DFT results

Task: estimate the r²SCAN+rVV10 result for a Ti(101̄0) contact to 1L-antimonene (remark: the sheet didn't stay whole).
Answer: work per unit area to rigidly separate the interface 4.25 J/m^2, equilibrium interlayer distance deq 1.75 Å, contact work function 3.75 eV and sheet-induced vacuum level shift 0.584 eV

Task: estimate the r²SCAN+rVV10 result for monolayer InSe on Ta(111) (remark: the sheet didn't stay whole).
Answer: work per unit area to rigidly separate the interface 5.50 J/m^2, equilibrium interlayer distance deq 1.10 Å, contact work function 3.85 eV and sheet-induced vacuum level shift 1.52 eV